polar orthorhombic (Pca21) HfO2 with Si on 6.25% of the cation sites and Sn on 6.25% of the cation sites, stress-free, one quasi-random Hf28Si2Sn2O64 cell by DFT-r2SCAN (remark: not checked against measurements; the polar phase is strongly distorted; uncertain, as one strain is very soft) → isotropic aggregate bulk modulus, (KV + KR)/2 147 GPa, Hill average of the shear modulus, μH 63 GPa
Hf0.25Zr0.75O2 (polar orthorhombic Pca2₁) doped with Ca on 6.25% of the cation sublattice and charge-balanced by vacancies on 3.12% of O sites, zero stress, one Zr23Hf7Ca2O62 special quasirandom structure (SQS) by DFT-r2SCAN (remark: not checked against measurements) → isotropic aggregate bulk modulus, (KV + KR)/2 199 GPa, Hill average of the shear modulus, μH 95 GPa
polar Pca2₁ phase of HfO2 with 3.12 cat.% Y and 3.12 cat.% V, zero stress, one Hf30YVO64 special quasirandom structure (SQS) by DFT-PBEsol (remark: not checked against measurements) → isotropic aggregate bulk modulus, (KV + KR)/2 193 GPa, Hill average of the shear modulus, μH 102 GPa
polar Pca2₁ phase of HfO2 with 6.25 cat.% Mg and 6.25 cat.% Mo, zero stress, one Hf28Mg2Mo2O64 special quasirandom structure (SQS) by DFT-HSE06 (remark: not checked against measurements) → isotropic aggregate bulk modulus, (KV + KR)/2 168 GPa, Hill average of the shear modulus, μH 100 GPa
monoclinic (P21/c) Hf0.5Zr0.5O2 with Mg on 6.25% of the cation sites and Nb on 12.5% of the cation sites, stress-free, one quasi-random Hf13Zr13Nb4Mg2O64 cell by r2SCAN+rVV10 (remark: not checked against measurements) → isotropic aggregate bulk modulus, (KV + KR)/2 175 GPa, Hill average of the shear modulus, μH 94 GPa
polar Pca2₁ phase of Hf0.5Zr0.5O2 with 3.12 cat.% Sr and 6.25 cat.% Ta, zero stress, one Zr15Hf14Ta2SrO64 special quasirandom structure (SQS) by r2SCAN+rVV10 (remark: not checked against measurements) → isotropic aggregate bulk modulus, (KV + KR)/2 212 GPa, Hill average of the shear modulus, μH 110 GPa
P42/nmc tetragonal HfO2 containing 12.5% aluminum and 6.25% molybdenum on the metal sites, zero stress, one Hf26Al4Mo2O64 special quasirandom structure (SQS) by r2SCAN+rVV10 (remark: not checked against measurements; the tetragonal cell is distorted, and is tetragonal only on average) → isotropic aggregate bulk modulus, (KV + KR)/2 188 GPa, Hill average of the shear modulus, μH 69 GPa